{"formula": "Zn2SSe", "sg": "I-42d, No. 122", "xc": "GGA-PBEsol", "formation energy [eV per atom]": -0.74}
{"formula": "ZnIn2SnP4", "sg": "I-42m", "xc": "PBEsol+D3(BJ)", "hole mass (harmonic mean over directions) [m_e]": 0.146}
{"formula": "Na3LiB2F10", "sg": "C2/m, No. 12", "xc": "DSH", "theoretical band gap [eV]": 14.13}
{"formula": "K2PtS2", "sg": "Cmc21", "xc": "GGA-PBEsol", "mean electron effective mass [electron masses]": 0.71}
{"formula": "Ta3Nb2Ag", "sg": "P4/mmm, No. 123", "xc": "HSE06", "theoretical band gap [eV]": 0.00}
{"formula": "CoCuSn2", "sg": "P-3m1, No. 164", "xc": "r²SCAN", "resistivity from phonons at 300 K (in the basal plane) [μΩ cm]": 9.432, "resistivity from phonons at 300 K (along c) [μΩ cm]": 27.78, "electron-phonon coupling constant λ": 0.373, "electrons' mean free path at 300 K [nm]": 8.169}
{"formula": "LuHfZr2N", "sg": "P4/mmm, No. 123", "xc": "GGA-PBEsol", "volume [Å³ per atom]": 18.7}
{"formula": "TiAg3", "sg": "P63/mmc, No. 194", "case": "+2% (0001) biaxial strain, out-of-plane dimension fixed", "xc": "r²SCAN", "remark": "doubtful", "lowest optical phonon at the zone centre (negative if imaginary) [cm⁻¹]": -166.8}
{"formula": "MgGa2PbN4", "sg": "I-42m, No. 121", "xc": "r²SCAN+rVV10", "volume [Å³ per atom]": 13.0}
{"formula": "MgCdZn3S5", "sg": "R3m, No. 160", "case": "uniaxial strain ∥ [1-100]: +2%, transverse dimensions constant", "xc": "r²SCAN", "lowest optical phonon at the zone centre (negative if imaginary) [cm⁻¹]": 36.74}
{"formula": "YAl2Ge2", "sg": "P-3m1", "xc": "HSE06", "remark": "doubtful: it includes the strain energy of another functional's geometry", "formation energy [eV per atom]": -0.48}
{"formula": "AuCuAl2O4", "sg": "P-6m2, No. 187", "xc": "GGA-PBEsol", "hole mass (harmonic mean over directions) [m_e]": 0.428, "shear modulus (Hill average) [GPa]": 78.72, "Young's modulus (Hill average) [GPa]": 207.3, "elastic constant C11 [GPa]": 311.2, "elastic constant C12 [GPa]": 90.68}
{"formula": "Pd3CuAu2In6", "sg": "R-3, No. 148", "xc": "HSE06", "theoretical band gap [eV]": 0.00}
{"formula": "KRbAl2S4", "sg": "Pm, No. 6", "xc": "GW (G0W0@HSE06)", "theoretical band gap [eV]": 5.36}
{"formula": "BaRh2Sn2", "sg": "I4/mmm", "xc": "r²SCAN+rVV10", "formation energy [eV per atom]": -0.67}
{"formula": "Ca2ZnO3", "sg": "P-3m1", "xc": "r²SCAN+D4", "remark": "without LO-TO splitting", "highest zone-center phonon frequency [cm⁻¹]": 538}
{"formula": "Li2NaAuO", "sg": "P4/mmm, No. 123", "xc": "HSE06", "theoretical band gap [eV]": 1.63}
{"formula": "In2Ga2N3As", "sg": "Pm, No. 6", "xc": "r²SCAN", "density [g/cm³]": 6.357, "mean distance to the nearest neighbour [Å]": 2.091, "lattice constant a [Å]": 5.927, "lattice constant b [Å]": 3.431, "lattice constant c [Å]": 6.247, "β of the conventional cell [°]": 92.05}
{"formula": "AlInGa4P4Sb2", "sg": "C2, No. 5", "xc": "B3LYP", "volume [Å³ per atom]": 24.9}
{"formula": "SrCu3S2O2", "sg": "Amm2, No. 38", "xc": "HSE06", "remark": "doubtful: it relaxed to a cell whose proportions differ from the given one's by over 8%", "volume [Å³ per atom]": 17.3}
{"formula": "Pt5Se6Te4", "sg": "P3m1", "case": "+2.25% uniaxial strain along [11-20], other dimensions held", "xc": "r²SCAN+SOC", "density of states within about 0.4 eV of the Fermi level [states/eV per atom]": 0.322}
{"formula": "Mg2SnGeN4", "sg": "I-4, No. 82", "xc": "r²SCAN", "remark": "without LO-TO splitting", "highest zone-center phonon frequency [cm⁻¹]": 711}
{"formula": "CaMn2O8", "sg": "P-3m1, No. 164", "xc": "optB86b-vdW+U", "mean electron effective mass [electron masses]": 1.83}
{"formula": "In2TaAsO8", "sg": "Cmmm", "xc": "r²SCAN", "remark": "without LO-TO splitting", "highest zone-center phonon frequency [cm⁻¹]": 831}